At the PBE0-D3(BJ) on a saddle from the learned potential OrbMol-v2 level, the gas-phase protolysis Ru(CH3)Cp(CO)2 + HCl → RuCpCl(CO)2 + CH4 (remark: not checked against measurements; DFT didn't confirm this saddle) shows an electronic energy of the transition state for step 2 of 2 on the singlet pathway relative to the separated reactants of 66.3 kJ/mol. According to rev-vdW-DF2, Zr(NEtMe)4 adsorbed on bare Mo(110) (molecularly adsorbed at 0.65 per nm²) (remark: the same calculation in r2SCAN+rVV10 missed its lab check) has an E_ads (negative for stable adsorption) of -3.41 eV.